Calculated properties

When the reaction O-[C4H12NSi]* + MoCl5 → O-MoCl4* + [C4H12NSi]Cl at a full inhibitor layer of bis(dimethylamino)dimethylsilane (bound by SiMe2(NMe2)2 + H* → SiC4H12N* + C2H7N; 1.7 per nm²) on a-HfO$_{2}$ with an OH site density of 6.7 sites/nm² (1.19 nm² periodic slab model) is calculated with HSE06-D3(BJ)//r²SCAN+rVV10 (remark: not checked against measurements; one patch of a glass that a learned potential made; other bonds change too), the reaction energy from the separated reactants to the adsorbed products is -1.46 eV and the ΔE, separated reactants → separated products is -0.56 eV. When Rh (Fm-3m, cubic) ((001)[100] shear loading, all other σ$_{ij}$ = 0) is calculated with r²SCAN, the length of the most stretched Rh–Rh bond at 14% shear strain is 2.944 Å, the length of the most stretched Rh–Rh bond at 15.8% shear strain is 2.988 Å and the length of the most stretched Rh–Rh bond at 17.5% shear strain is 3.036 Å. We ran GGA-PBEsol on La- and Nb-codoped o-ZrO$_{2}$ (Pca2₁), La at 3.12% and Nb at 3.12% of the cation sublattice (stress-free, Zr$_{30}$LaNbO$_{64}$ SQS supercell, one configuration) (remark: not checked against measurements) and found that its tr(ε$_{∞}$)/3 is 5.56. When solid CH3NOSi (SMILES O=C=N[SiH3]) (molecular crystal, orthorhombic, sp. gr. Pnma, 4 f.u. per unit cell) is calculated with rev-vdW-DF2, the mass density is 1.373 g/cm³, the lattice constant along the shortest cell axis is 6.387 Å, the lattice constant along the cell axis of intermediate length is 7.004 Å, the longest lattice parameter is 7.908 Å and the wavenumber of the softest optical mode at Γ is 49 1/cm. When the reaction Si-H + NH3 → Si-NH2 + H2 of one molecule with one Si-H bond in amorphous hydrogenated silicon carbonitride (a-SiCN:H) containing 21 at.% hydrogen (Si$_{46}$N$_{32}$C$_{26}$H$_{28}$ model) (for cleavage of one typical Si–H bond of length 1.49 Å, Si center bound to 1 H, 1 N and 2 C, departing H bound to 1 Si) is calculated with rev-vdW-DF2 on r²SCAN+rVV10 geometries (remark: the same calculation in r2SCAN+rVV10 missed its lab check on reaction energies; the glass is a bond-switching model; other bonds change too; this glass's gap and easiest reactions may be those of defects), the E(reacted glass) + E(gas-phase by-product) − E(pristine glass) − E(gas-phase reactant) is -0.04 eV. When dissociative electron capture by gaseous SiBr$_{4}$ to give SiBr$_{3}$⁻ and atomic bromine is calculated with B2GP-PLYP-D3(BJ)//ωB97X-D3(BJ) (remark: not checked against measurements), the thermochemical threshold E$_{th}$(0 K) is 0.67 eV. We ran r²SCAN+rVV10 on HCl on the bare nickel (100) surface (non-dissociative adsorption, θ = 1.04 nm⁻²) (remark: at best metastable, as a reacted form is lower in r2SCAN+rVV10) and found that its slab deformation energy is 0.07 eV, its distortion energy of the adsorbate, E$_{dist}$,ads is 0.01 eV, its interaction energy between the deformed adsorbate and the deformed surface is -0.55 eV, its nonlocal dispersion contribution to the adsorption energy is -0.17 eV, its ΔZPE_ads is 0.02 eV and its ω$_{max}$ of the adsorbate (harmonic) is 2708 1/cm. When the reaction NH2* → NH* + H* (decomposition of an adsorbed fragment; the group's H moves to a surface Si atom that is two bonds from its site) at two neighbouring atoms of a step's edge (Si-NH2 and bare Si) on otherwise H-covered 4H-SiC(000-1) with bilayer steps (2.62 nm² cell) is calculated with HSE06-D3(BJ)//r²SCAN+rVV10 (remark: r2SCAN+rVV10 missed its lab check on barriers), the barrier height is 1.81 eV and the reverse reaction barrier is 0.83 eV. When wurtzite AlN with Mg on 16.7% of the cation sites and Zr on 16.7% of the cation sites (stress-free, one quasi-random Al32Mg8Zr8N48 cell, lowest unconstrained path found for polarization reversal in 48 formula units) is calculated with r²SCAN+rVV10, the saddle-point volume per cation site is 23.17 Å^3, the axial ratio c/a at the transition state is 1.542 and the calculated electronic band gap (at the transition state) is 2.19 eV. We ran dielectric-dependent range-separated hybrid r²SCAN on isolated titanium adatom on an unsupported 2H-WSe$_{2}$ monolayer and found that its charge state with the lowest formation energy at midgap E$_{F}$ is 1 e, its q$_{max}$ (stable charge states) is 2 e and its smallest stable q (signed) is 0.00 e. We ran RPBE//r²SCAN+rVV10 on the etch step (*N)2(*NH)SiH + H2O(g) → (*N)2SiH(OH)···*NH2 (H2O adding across the Si-N back bond (to *NH)) on β-Si$_{3}$N$_{4}$(0001) (NH$_{2}$: 6.0 nm⁻², NH: 6.0 nm⁻²) (lateral cell size: 1.50 nm²) (remark: not checked against measurements) and found that its initial-state adsorption energy E$_{ad}$ (negative for binding) is -0.15 eV and its energy change on forming the product from the separated reactants is 1.00 eV. We ran r²SCAN+rVV10 on a slab model of the orthorhombic Pca21 Hf$_{0.5}$Zr$_{0.5}$O$_{2}$ (011) surface (free-standing, 8 cation layers) (polar axis c, Hf and Zr in alternate planes, at +3% biaxial strain, with 1 × (OH⁻ added on the positive face and H⁺ added on the negative face) per 40 Å² cell) (remark: not checked against measurements) and found that its average bond length d$_{avg}$ in cation layer 7 counted from the face on the positive side of the polarization is 2.159 Å and its average bond length d$_{avg}$ in cation layer 8 counted from the face on the positive side of the polarization is 2.094 Å. When an Ru atom dissolved interstitially in amorphous TiO$_{2}$ (defect charge +2, E$_{F}$ at mid-gap, mean over cells (lowest-energy site in each)) is calculated with r²SCAN+rVV10 on r²SCAN geometries (remark: not checked against measurements; a learned potential made the glass), the solution energy with bulk ruthenium as the reference state is -0.24 eV and the dissolution energy with respect to a free Ru atom is -6.91 eV. We ran LAK on r²SCAN geometries on an O atom (bonded to 2 Ga and 2 Zn; 2.99 Å from the defect) at an O vacancy holding one H (charge +1; as H on metal; the missing O was bonded to 1 In, 1 Ga and 2 Zn; nearest metals Zn at 1.9 Å, Zn at 2.0 Å, Ga at 2.9 Å, Ga at 3.0 Å and In at 3.7 Å) in amorphous In-Ga-Zn-O (In:Ga:Zn = 4:2:3) (remark: such values missed their lab check; a learned potential made the glass; includes a lasting rearrangement of the glass; the sign means little, as η is near 1) and found that its ¹⁷O quadrupolar coupling constant C_Q is -2.32 MHz. When one Ag atom on a free-standing octahedral (1T) HfSe$_{2}$ monolayer missing one Se atom from its upper face (adatom arriving from the upper side, at its relaxed position) is calculated with r²SCAN+rVV10 (remark: this method missed its lab check), the z (mid-plane of the sheet = 0) is 1.67 Å. We ran r²SCAN on an In atom (bonded to 5 O at 2.04 to 2.33 Å) in amorphous In-Zn oxide (In:Zn = 2:1) (defect-free, quenched sample 1) (remark: such values missed their lab check, which had only other elements; a learned potential made the glass) and found that its quadrupole coupling constant C_Q of ¹¹⁵In is -166 MHz and its η$_{Q}$ is 0.32. We ran r²SCAN+rVV10 on adsorbed SiH$_{4}$ on a fluorinated wz-ZnO (10-10) surface carrying 11.9 F atoms per nm² (non-dissociative adsorption, θ = 0.75 nm⁻²) (remark: not checked against measurements; the surface is metastable, as it has a lower form) and found that its ΔE$_{ads}$ (negative means binding) is -0.37 eV. When the gas-phase reaction HfCl4 + Si(NH2)(OSiH3)3 → Hf(NHSi(OSiH3)3)Cl3 + HCl (second reactant: a molecular model of an amino group on oxide; surface modeled: silicon oxynitride) is calculated with collision-limit rate theory on ωB97M-V//ωB97X-D3(BJ) (remark: not checked against measurements; no saddle was found, and the real rate may be far lower; the pair has a much lower bound form, so the molecule may stay on the site instead; the new group bends back onto the metal, which a surface may not allow; a second search found a slower path, over a saddle), the upper bound on log10 k$_{HPL}$ at 100 °C (k in cm³/molecule/s) is -15.2, the upper bound on log10 k$_{HPL}$ at 200 °C (k in cm³/molecule/s) is -14.6, the upper bound on log10 k$_{HPL}$ at 300 °C (k in cm³/molecule/s) is -14.1 and the upper bound on log10 k$_{HPL}$ at 400 °C (k in cm³/molecule/s) is -13.8. We ran PBE0-D3(BJ) on r²SCAN+rVV10 geometries on the reaction Hf-O + H2O → Hf-OH + H-O of one molecule with one Hf-O bond in amorphous Hf2Si2O5N2 (at one 2.21 Å bond picked for a low transition state, with the attacked Hf bonded to 6 O, and the leaving O to 3 Hf at angles of 99° and 137° to the bond) (remark: the same calculation in r2SCAN+rVV10 missed its lab check on reaction energies; a learned potential made the glass; other bonds change too; the search is unsure in glasses with a metal; the attacked bond doesn't fully break) and found that its Δ$_{r}$E relative to the infinitely separated molecule and glass, negative if exoergic is -1.73 eV. We ran r²SCAN on a Zn atom (bonded to 4 O; 2.85 Å from the defect) at an O vacancy holding one H (charge +1; as H on metal; the missing O was bonded to 3 In and 1 Zn; nearest metals Zn at 2.0 Å, In at 2.1 Å, In at 2.2 Å, In at 2.7 Å and Zn at 2.8 Å) in indium zinc oxide (amorphous, 1 In per 3 Zn) (remark: not checked against measurements; a learned potential made the glass; without the cell's charged background, about 0.2 eV higher per unit of positive charge; with the core hole its sign may differ) and found that its Zn 1s binding energy shift in the initial-state approximation, relative to the Zn mean in the pristine film is 0.23 eV and its initial-state ΔBE(Zn 1s) vs. the same atom without the defect is -0.23 eV. When an O atom (bonded to 2 In, 1 Ga and 1 Zn; 2.95 Å from the defect) at an O vacancy (charge 0; the missing O was bonded to 1 In and 3 Zn; nearest metals Zn at 1.5 Å, Zn at 1.7 Å, Zn at 1.8 Å, In at 2.3 Å and Zn at 3.3 Å) in amorphous In-Ga-Zn-O (In:Ga:Zn = 1:1:4) is calculated with r²SCAN (remark: such values missed their lab check; a learned potential made the glass), the ¹⁷O quadrupolar coupling constant C_Q is 2.06 MHz and the η$_{Q}$ is 0.73. When the gas-phase dissociative electron attachment e⁻ + GeH2Et → GeHEt⁻ + H is calculated with CCSD(T)//ωB97X-D3(BJ) (remark: not checked against measurements), the thermochemical threshold E$_{th}$(0 K) is 1.56 eV. When solid Cu2(C14H25N2O)2 (C14H25N2O has SMILES COC(=NC1CCCCC1)[N-]C1CCCCC1) (2 formula units per primitive cell of the P21/c molecular crystal) is calculated with r²SCAN-D4//rev-vdW-DF2 (remark: the same calculation in rev-vdW-DF2 missed its lab check on differences between like compounds; melting and decomposition are ignored; this method overstates metal-organics' vapor pressures, on average over tenfold; a very soft mode may overstate the entropy and pressure), the vapour pressure at 25 °C expressed as log₁₀(p/Pa) is -10.4, the vapour pressure at 225 °C expressed as log₁₀(p/Pa) is 2.7, the vapour pressure at 275 °C expressed as log₁₀(p/Pa) is 4.5, the vapour pressure at 325 °C expressed as log₁₀(p/Pa) is 5.9 and the solid–vapour equilibrium temperature at 1 Torr is 483 K. When reacted InMe3 (split into CH3In (on Si) and 2 × CH3 (on Si)) on (2×1)-reconstructed Si(100) surface with each dimer atom capped by one H (surface coverage 0.85 nm⁻²) is calculated with r²SCAN on r²SCAN+rVV10 geometries (remark: other products may be lower), the adsorption-induced vacuum level shift ΔE$_{vac}$ (relative to the surface without adsorbate) is -0.36 eV. When the etch step (*O)3Sn(OH) + HF(g) + H2O(g) → (*O)3SnF + H2O(g) + H2O(g) (HF replacing OH, with H2O as the proton's relay; Sn in place of the reacting Si atom) on α-cristobalite SiO2(101) with 4.9 single silanols per nm² (1.63 nm² cell) is calculated with r²SCAN+rVV10 (remark: not checked against measurements; a lower adsorbed state, with the proton already passed, may exist), the total adsorption energy of the two co-adsorbed reactants (negative for exothermic adsorption) is -1.75 eV. When a Cl atom (bonded to Al, and to Al of the surface) of intact adsorbed AlCl3 on amorphous Al$_{2}$O$_{3}$ with 7.2 F atoms/nm² (surface coverage 0.90 nm⁻²) is calculated with r²SCAN on r²SCAN+rVV10 geometries (remark: one small patch, and a learned potential made the glass; the surface is metastable, as it has a lower form; a bond of the surface opens), the Bader atomic charge q(Cl) in the electronic ground state is -0.81 e, the Bader charge of Cl with the core hole (hole charge included) is -0.01 e and the number of electrons gained by the adsorbate on core-hole formation from Bader analysis, which overestimates the charge transfer is 0.11. We ran DD-PBE0 on interstitial O in amorphous In-Ga oxide (In:Ga = 1:5) (remark: a learned potential made the glass; not checked against measurements, and a related check on crystals missed) and found that its spread (1σ) of the 0/-2 defect transition level over sites is 0.22 eV and its standard deviation over sites of the (0/-2) transition level above the valence band maximum is 0.24 eV. We ran scalar-relativistic CCSD(T) on the F–Sn pair (neutral atoms, isolated) (state: lowest found, energy reference: free atoms) (remark: not checked against measurements) and found that its energy relative to the separated atoms at R = 0.5 Å is 902.9 eV, its energy relative to the separated atoms at R = 0.6 Å is 506.5 eV, its energy relative to the separated atoms at R = 0.7 Å is 299.3 eV, its energy relative to the separated atoms at R = 0.8 Å is 185.1 eV, its energy relative to the separated atoms at R = 0.9 Å is 117.8 eV and its energy relative to the separated atoms at R = 1 Å is 73.87 eV. When Hf$_{0.5}$Zr$_{0.5}$O$_{2}$ (polar orthorhombic Pca2₁) doped with Yb on 12.5% of the cation sublattice and charge-balanced by vacancies on 3.12% of O sites (cell relaxed to zero stress, single Hf$_{14}$Zr$_{14}$Yb$_{4}$O$_{62}$ SQS, all units switched together through Pbcm, oxygen penetrating the cation planes) is calculated with GGA-PBEsol (remark: not checked against measurements), the ΔE$_{sw}$ (switching barrier) is 166.0 meV per formula unit, the ΔE between final and initial polarization states, E$_{final}$ − E$_{initial}$, with dopants kept on their original sites is 16.8 meV per formula unit and the P$_{s}$ along c (ΔP/2) is 70.4 μC/cm². We ran PBEsol + Kubo-Greenwood on randomly located aluminum vacancy defects (V_Al) in RhAl (Pm-3m, cubic) (concentration 24% on the aluminum sublattice, 11.8 per 100 sites overall, frozen ions, orientationally averaged) (remark: not checked against measurements) and found that its residual (zero-temperature) resistivity is 34.4 μΩ·cm and its specific residual resistivity of the defects ρ$_{0}$/c is 2.9 μΩ cm per % of sites. We ran transition-state theory on r²SCAN+rVV10 on the reaction Ru(EtCp)2 → C14H17Ru* + H* (by C-H scission; Ru(EtCp)2 = bis(ethylcyclopentadienyl)ruthenium) on clean (0001) surface of cobalt (0.84 nm² slab cell, gas phase at 10 Pa) (remark: this method missed its lab check on sticking probabilities; a lower, reacted state exists; assumes that the H is carried off; crowded by its periodic images; the saddle may be that of another motion; with estimated vibrations) and found that its common logarithm of the net per-site reaction rate in s⁻¹ at 150 °C, competition from other reactions ignored is 4.1, its common logarithm of the net per-site reaction rate in s⁻¹ at 250 °C, competition from other reactions ignored is 4.1, its common logarithm of the net per-site reaction rate in s⁻¹ at 350 °C, competition from other reactions ignored is 3.8 and its common logarithm of the net per-site reaction rate in s⁻¹ at 450 °C, competition from other reactions ignored is 3.4. We ran r²SCAN ΔSCF on r²SCAN+rVV10 geometries on a surface Ru atom (bonded to 6 Al and 4 Ru, and to C of the adsorbate; 0.1 Å above the adsorbate-free surface's top heavy atom; one of 2 alike) beside intact adsorbed RuCp2 on pristine RuAl(110) (surface coverage 1.00 nm⁻²) (remark: its lab check passed, but had no case like this; its calibration, in a metal, may not carry over; at best metastable, as a reacted form is lower) and found that its ruthenium 3d5/2 electron binding energy below the Fermi level after calibration against a single experimental peak is 278.64 eV.